bare Ta(110), Ta atom (in Cl3Ta; bonded to 3 Cl, and to 4 Ta of the surface) of reacted TaCl5 (split into Cl3Ta (on Ta) and 2 × Cl (on Ta)), coverage 0.81 per nm² by r²SCAN+rVV10 (remark: other products may be lower) -> shortest bond length Ta-Cl 2.30 Å, longest bond length Ta-Cl 2.57 Å, shortest bond length Ta-Ta (to the surface) 2.57 Å, longest bond length Ta-Ta (to the surface) 3.21 Å, height above the adsorbate-free surface's top heavy atom 2.1 Å